In8Al3GaP12 (space group P1) by DFT (r2SCAN) (remark: doubtful: it includes the strain energy of another functional's geometry) → formation energy referenced to the Cm phases of In2GaP3 and In2AlP3 0.144 meV/atom